DFT results

Y4In2O (P21/m, no. 11) by r2SCAN+rVV10 => shear modulus G 30 GPa, Young's modulus (Y) 77 GPa
Ag2InAlSe4 (I-4, no. 82) by r2SCAN+rVV10 => shear modulus G 14 GPa, Young's modulus (Y) 38 GPa
CaLa2S2F4 (I4/mmm, no. 139) by DFT (r2SCAN) => shear modulus G 48 GPa, Young's modulus (Y) 123 GPa
Pd5Se4 (I4/m, no. 87) by DFT (r2SCAN) => shear modulus G 15 GPa, Young's modulus (Y) 43 GPa
ilmenite-type zinc metagermanate by r2SCAN+rVV10 => shear modulus G 67 GPa, Young's modulus (Y) 180 GPa
Pb4MnSn11Te16 (Cm, no. 8) by r2SCAN+rVV10 => shear modulus G 23 GPa, Young's modulus (Y) 56 GPa
Y2Ni12P7 (P-6) by DFT (r2SCAN) => shear modulus G 79 GPa, Young's modulus (Y) 207 GPa
CdIn5O8 (F-43m, no. 216) by DFT (r2SCAN) => shear modulus G 45 GPa, Young's modulus (Y) 123 GPa
Ti2CdC MAX phase by DFT (r2SCAN) => shear modulus G 69 GPa, Young's modulus (Y) 174 GPa
Sc7ZrN8 (Fm-3m, no. 225) by DFT (r2SCAN) => shear modulus G 173 GPa, Young's modulus (Y) 411 GPa
Sr3GaGe3 (C2/m) by r2SCAN+rVV10 => shear modulus G 30 GPa, Young's modulus (Y) 73 GPa
TiVIr2 (Cmcm, no. 63) by DFT (r2SCAN) => shear modulus G 115 GPa, Young's modulus (Y) 300 GPa
InZr3N2 (P63/mmc, no. 194) by r2SCAN+rVV10 => shear modulus G 106 GPa, Young's modulus (Y) 264 GPa
Tb3InS (Pnma, no. 62) by r2SCAN+rVV10 => shear modulus G 35 GPa, Young's modulus (Y) 90 GPa
BaBS3 (P21/c) by r2SCAN+rVV10 => shear modulus G 14 GPa, Young's modulus (Y) 37 GPa
Ti16CoSi31 (C2, no. 5) by DFT (r2SCAN) => shear modulus G 111 GPa, Young's modulus (Y) 266 GPa
Ho3HfRh4 (P4/mmm, no. 123) by DFT (r2SCAN) => shear modulus G 37 GPa, Young's modulus (Y) 101 GPa
YHfN2 (R-3m, no. 166) by DFT-PBEsol => shear modulus G 165 GPa, Young's modulus (Y) 398 GPa
SrAu2 (Imma) by DFT (r2SCAN) => shear modulus G 20 GPa, Young's modulus (Y) 55 GPa
CuGeAsTe (R3m) by DFT (r2SCAN) => shear modulus G 22 GPa, Young's modulus (Y) 59 GPa
Hf5ZrN5 (C2/m, no. 12) by DFT (r2SCAN) => shear modulus G 141 GPa, Young's modulus (Y) 356 GPa
Nb2BeGe (Amm2) by DFT (r2SCAN) => shear modulus G 119 GPa, Young's modulus (Y) 294 GPa
MgZr4N5 (I4/m) by DFT-PBEsol => shear modulus G 169 GPa, Young's modulus (Y) 412 GPa
Ta5Mo4Co (P4/mmm) by DFT-PBEsol => shear modulus G 83 GPa, Young's modulus (Y) 224 GPa